At the GGA-PBEsol level, triclinic Mg$_{4}$Cd$_{2}$TeSe$_{5}$ (P1) (uniaxially strained by +1% along [001]) shows a largest Mg–ligand distance in the first coordination shell of 2.761 Å and a mean transverse strain ε$_{trans}$ of -0.354 %.
At the r²SCAN level, Sr2Mg2PdPtSi4 (C222) shows a largest Mg–ligand distance in the first coordination shell of 2.616 Å.
According to r²SCAN, monoclinic MgCd$_{2}$SeTe$_{2}$ (Cm) (external pressure of 2 GPa) has a largest Mg–ligand distance in the first coordination shell of 2.755 Å and a volume strain ε$_{V}$ of -4.145 %.
According to r²SCAN, monoclinic KMgCuSe$_{2}$ (P2/c) (external pressure of 4 GPa) has a largest Mg–ligand distance in the first coordination shell of 2.557 Å and a volume strain ε$_{V}$ of -13.38 %.